Calculated properties

* La2CuTi2O8 [Cmmm]: HSE calculated direct gap Eg^dir 2.88 eV, ρ 6.13 g/cm3, energy relative to the most stable decomposition products 148 meV per atom
* VSi2O6 [C2/c, monoclinic]: r²SCAN+U calculated direct gap Eg^dir 1.05 eV
* Hf2SnO5 [Pnma, orthorhombic]: r²SCAN+rVV10 calculated direct gap Eg^dir 2.06 eV
* La3O4F [R-3m, rhombohedral]: r²SCAN calculated direct gap Eg^dir 4.41 eV